Computed values

| Compound | Symmetry | Case | Functional | E_surf [J/m²] |
|---|---|---|---|---|
| BaSrMgPd | R3m | (11-20) surface, 11.4 Å film | r2SCAN+SOC | 0.44 |